When an inhibitor layer of (dimethylamino)trimethylsilane (bound by SiMe3(NMe2) + H* → SiC3H9* + C2H7N) on hydroxylated wz-ZnO(0001) slab with a bridging OH surface density of 5.6 nm⁻² (supercell area of 1.44 nm²) is calculated with rev-vdW-DF2//r2SCAN+rVV10 (remark: r2SCAN+rVV10 missed its lab check on layers' densities and losses; this layer may not form), the ΔE per molecule added, θ = 0 → 0.7 nm⁻² is -0.89 eV, the ΔE per molecule added, θ = 0.7 → 1.4 nm⁻² is -0.93 eV, the ΔE per molecule added, θ = 1.4 → 2.1 nm⁻² is -1.01 eV, the ΔE per molecule added, θ = 2.1 → 2.8 nm⁻² is -1.08 eV and the ΔE per molecule added, θ = 2.8 → 3.5 nm⁻² is 0.91 eV.
When an inhibitor layer of trimethoxy(propyl)silane (bound by Si(nPr)(OMe)3 + H* → SiC5H13O2* + CH4O) on amorphous TiO2 surface with an OH density of 4.1 nm⁻² (supercell area of 1.46 nm²) is calculated with HSE06-D3(BJ)//r2SCAN+rVV10 (remark: r2SCAN+rVV10 missed its lab check on layers' densities and losses; one patch of a glass that a learned potential made; sensitive to the site), the ΔE per molecule added, θ = 0 → 0.7 nm⁻² is -1.37 eV, the ΔE per molecule added, θ = 0.7 → 1.4 nm⁻² is -1.16 eV, the ΔE per molecule added, θ = 1.4 → 2 nm⁻² is -0.77 eV and the ΔE per molecule added, θ = 2 → 2.7 nm⁻² is -0.37 eV.
When an inhibitor layer of pivalic acid (bound by tBuCOOH → C5H9O2* + ½ H2) on bare Ru(0001) (1.57 nm² cell) is calculated with rev-vdW-DF2//r2SCAN+rVV10 (remark: r2SCAN+rVV10 missed its lab check on layers' densities and losses), the ΔE per molecule added, θ = 0 → 0.6 nm⁻² is -1.49 eV, the ΔE per molecule added, θ = 0.6 → 1.3 nm⁻² is -1.52 eV, the ΔE per molecule added, θ = 1.3 → 1.9 nm⁻² is -1.49 eV, the ΔE per molecule added, θ = 1.9 → 2.5 nm⁻² is -1.50 eV, the ΔE per molecule added, θ = 2.5 → 3.2 nm⁻² is -1.28 eV and the ΔE per molecule added, θ = 3.2 → 3.8 nm⁻² is -0.47 eV.
We ran r2SCAN+rVV10 on rev-vdW-DF2 geometries on an ordered monolayer of the phosphonic acid C6H7O3P (R-PO(OH)2 → RPO3* + H2, R = phenyl) on bare Mo(110) (remark: not checked against measurements; a small difference, which magnifies errors) and found that its differential reaction energy per molecule from 3.58 to 4.09 molecules/nm² (negative = favorable) is -3.5 eV and its differential reaction energy per molecule from 4.09 to 4.77 molecules/nm² (negative = favorable) is -1.7 eV.